DFT-PBEsol predicts that cubic Cl₅F₃Mg₄ [P4̄3m] has a calculated direct band gap of 3.406 eV.

DFT-PBE gives Lu2TaNbO8 [C2] a calculated direct band gap of 3.810 eV.

DFT-HSE06 gives cubic gallium(III) phosphide (GaP) [F4̄3m] (cell parameters taken from InP) a calculated direct band gap of 0.362 eV. In the lab, unstrained GaP (sphalerite, F-43m) shows a smallest direct gap of 2.9 eV.

GW (G₀W₀@PBE) gives rhombohedral Ba₂LaO₆Ta [R3̄] a calculated direct band gap of 5.231 eV.

DFT-r2SCAN gives trigonal CdMgS₄Zn₂ [P3m1] (under biaxial strain of +1% in the (0001) plane) a calculated direct band gap of 2.189 eV.

GW (G₀W₀@PBE) gives rhombohedral CaF₄Pb [R3̄m] a calculated direct band gap of 7.365 eV.

DFT-PBE gives trigonal Al₂AsP [P3m1] a calculated direct band gap of 1.848 eV.

HSE06@PBE predicts that orthorhombic Al₇N₈Y [Cmmm] has a calculated direct band gap of 4.562 eV.

HSE06@PBE predicts that Cd3Zn3S5Se [P3m1] (+3% uniaxial strain along [11-20], other dimensions held) has a calculated direct band gap of 2.092 eV.

DFT-r2SCAN gives Mg2CdSn5Se8 [Pm] a calculated direct band gap of 0.952 eV.

HSE06@PBE gives rhombohedral barium hexafluoroplatinate(IV) (BaPtF₆) [R3̄] a calculated direct band gap of 4.801 eV.

DFT-PBE gives trigonal Hf₅S₆Se₄ [P3m1] (biaxially strained by +2% in the (0001) plane, cell otherwise fixed) a calculated direct band gap of 1.018 eV.